DFT results

According to Boltzmann equation in r2SCAN+U, CoCr₂O₄ spinel (remark: without scattering by spins) has a κ_L,max/κ_L,min at room temperature from the r²SCAN+U phonon BTE of 1.00, a r2SCAN+U BTE phonon thermal conductivity κ_ph in the direction of poorest heat conduction at room temperature of 54.14 W/m-K and a r2SCAN+U direction-averaged lattice thermal conductivity κ_L at room temperature of 54.1 W/m-K.
At the Boltzmann equation in r2SCAN+U level, calcite-type VBO3 (R-3c) (remark: without scattering by spins) shows a κ_L,max/κ_L,min at room temperature from the r²SCAN+U phonon BTE of 1.04, a r2SCAN+U BTE phonon thermal conductivity κ_ph in the direction of poorest heat conduction at room temperature of 31.18 W/m-K and a r2SCAN+U direction-averaged lattice thermal conductivity κ_L at room temperature of 32.11 W/m-K.